Simulation summary

We ran r2SCAN+rVV10 on initially bare tetragonal SrTiO3(001), TiO2-ended, after replacing 2.5 O per nm² by 2 Cl each (1.21 nm² cell) (remark: from a provisional projection) and found that its mean Cl-Ti ICOHP (added Cl bonded to 2 Ti) is -2.51 eV and its mean Cl-Ti bond order ICOBI (added Cl bonded to 2 Ti) is 0.39.
When one impact of a neutral 5 eV Cl atom on (100) face of TiN with no adsorbed species (impacting along the normal, in-plane distances 1.08 Å from the uppermost N and 1.12 Å from Ti 0.2 Å below the top, at 0 K, when the force on the projectile peaks) is calculated with r2SCAN molecular dynamics (remark: one trajectory, not a mean), the force on the projectile is 19.2 eV/Å, the distance from the projectile to the nearest Ti atom is 1.80 Å, the depth of the projectile (below the host's highest atom, negative above it) is -1.29 Å and the kinetic energy of the projectile is 1.02 eV.